## Ge2 Se6 Sn1 (No. 12)
rVV10 results
lowest optical-branch frequency at the BZ center (negative for an imaginary mode): 45.45 cm-1

## Ba1 La2 Zn2 (No. 65)
DFT-r2SCAN results
lowest optical-branch frequency at the BZ center (negative for an imaginary mode): 16.35 cm-1

## LiRuF6 (P312), +1.2% biaxial strain in the (0001) plane
DFT-HSE06 results
lowest optical-branch frequency at the BZ center (negative for an imaginary mode): 117.5 cm-1

## F6 Sb1 Sc1 (No. 12), in the InSbF$_6$ lattice
DFT-PBEsol results
lowest optical-branch frequency at the BZ center (negative for an imaginary mode): 34.14 cm-1
mean clamped-ion dielectric constant: 2.608
direction-averaged n(0): 1.615

## Co1 H6 La1 (No. 166), (0001) plane strained biaxially by -0.5%
DFT-PBEsol results
lowest optical-branch frequency at the BZ center (negative for an imaginary mode): 106.3 cm-1
mean clamped-ion dielectric constant: 8.529
direction-averaged n(0): 2.920
birefringence (n$_e$ − n$_o$): 0.053

## Al3 As1 P2 (No. 156), at 3 GPa
DFT-r2SCAN results
lowest optical-branch frequency at the BZ center (negative for an imaginary mode): 80.99 cm-1
orientation-averaged phonon thermal conductivity at 300 K: 62.16 W/(m·K)
κ$_{lat}$ ⊥ c at 300 K: 70.33 W/(m·K)
κ$_L$,c(300 K): 45.82 W/(m·K)
isotropic average of the lattice thermal conductivity tensor at 300 K in the absence of isotopic disorder: 62.16 W/(m·K)

## CuInSSe (I212121)
DFT-r2SCAN results
lowest optical-branch frequency at the BZ center (negative for an imaginary mode): 61.90 cm-1

## As1 Li1 Sn1 (No. 166), (10-10) plane strained biaxially by -2%
PET-OMAD-S (machine-learned potential) results
lowest optical-branch frequency at the BZ center (negative for an imaginary mode): 66.44 cm-1